DFT results

Na2HgSnS4 (I-4, no. 82) by r2SCAN+rVV10 -> density 3.92 g/cm³, energy above competing phases 63 meV/atom, cohesive energy 3.13 eV/atom
TiTaC2 (R-3m, no. 166) by r²SCAN -> density 9.86 g/cm³, energy above competing phases 3 meV/atom, cohesive energy 7.86 eV/atom, states at Fermi level 0.28 per eV per atom
CaThAl4C4 (P-3m1, no. 164) by r²SCAN -> density 5.34 g/cm³, energy above competing phases 15 meV/atom, cohesive energy 5.65 eV/atom, states at Fermi level 0.14 per eV per atom
NaInO2 (R-3m, no. 166) by r²SCAN -> density 5.70 g/cm³, energy above competing phases -171 meV/atom, cohesive energy 4.17 eV/atom
NbS (I41md, no. 109) by r²SCAN -> density 6.64 g/cm³, cohesive energy 5.77 eV/atom, states at Fermi level 0.525 per eV per atom
Tl2Si2O7 (C2/m, no. 12) by r²SCAN -> density 6.80 g/cm³, energy above competing phases 17 meV/atom, cohesive energy 5.02 eV/atom
Ac2CoAlO6 (Fm-3m, no. 225) by r2SCAN+U -> density 9.17 g/cm³, energy above competing phases 7 meV/atom
AcGaO3 (Cm, no. 8) by PBEsol -> density 7.46 g/cm³